Compound  Symmetry  System  Functional  Remark  Result
Sc₃LaSe₆  P2₁/m  -  DFT-r2SCAN  -  magnetization M 0.0 μB per atom
ZrTi2Ge  P42/n  -  DFT-r2SCAN  -  bulk modulus B_0 119 GPa
Ba₂MnAs₂O₈  P2₁/c  -  r2SCAN+U  -  E_form -2.3 eV/atom
Y3Rh2In3  P-62m  (11-21) surface  DFT-r2SCAN  -  surface energy per unit area 1.1 J/m2
Sr₂GeO₄ (10-1)  P2₁/c  -  DFT-r2SCAN  with the H2O split  adsorption energy E_ads of H₂O on a surface metal or metalloid cation -1.34 eV; CO adsorption energy minus H₂O adsorption energy on a metal/metalloid cation 1.07 eV
AlTi₂Zr  Amm2  -  DFT-r2SCAN  -  magnetization M 0.0 μB per atom
Ga₁₆PdPb₇Te₁₆Se₁₆  P1  -  HSEsol  -  calculated band gap 1.4 eV
Er₂Ba₃O₅Br₂ (001)  I4/mmm  -  DFT-r2SCAN  4f levels left out  semi-local DFT electron affinity (EA) 1.95 eV; ionization potential (semilocal DFT) 6.22 eV
AgYTe₂  P3m1  -  r2SCAN+rVV10  -  calculated band gap 1.3 eV
MgRb₂Cl₄  I4/mmm  -  TDDFT on the F centre (PBE0, in an embedded cluster)  -  TDDFT ⟨E_abs⟩ of the F center 2.63 eV; F-centre excitation energy (lowest band component, TD-DFT) 2.41 eV; F-center band splitting (TDDFT) 0.32 eV
Ba3CrO6  Cmc21  -  r2SCAN, of the electrons alone, at long wavelengths  -  birefringence magnitude 0.233; n 1.997
Ti6Si2B  P-62m  (11-21) surface  DFT-r2SCAN  -  surface energy per unit area 2.4 J/m2